ordered Hf₀.₅Zr₀.₅O₂ [Pc, #7], complex of an O-site vacancy and Al incorporated on the Zr sublattice (V_O–Al_Zr), polar orthorhombic phase, Hf and Zr in alternate (001) planes, charge 0, spin 1/2, on the O site with 2 Hf and 2 Zr at a mean 2.19 Å, about C1 symmetry, nucleus: Zr with 6 O at 2.04 to 2.24 Å, with the most spin
functional: HSE
remark: not checked against measurements
e²qQ/h (⁹¹Zr): -46.0 MHz
EFG asymmetry parameter η: 0.37

m-zirconium(IV) oxide, complex of F incorporated on the O sublattice and Al incorporated on the Zr sublattice (F_O–Al_Zr), charge +1, spin 1/2, on the O site with 3 Zr at a mean 2.09 Å, about C1 symmetry, nucleus: Zr with 7 O at 2.03 to 2.32 Å, 2.13 Å from the atom with the most spin
functional: DD-PBE0 on HSE06 geometries
remark: a lower, rearranged state exists
e²qQ/h (⁹¹Zr): -28.5 MHz
spin density integrated over the atom's Voronoi cell: -0.017 electrons